When ordered In0.8Al0.2N in R3m, #160 is calculated with DFT-PBEsol (remark: without LO-TO splitting), the ω_max(Γ) is 736 cm^-1.
We ran DFT-PBEsol on ordered MgSe0.6Te0.4 in R3m, #160 (remark: without LO-TO splitting) and found that its ω_max(Γ) is 321 cm^-1.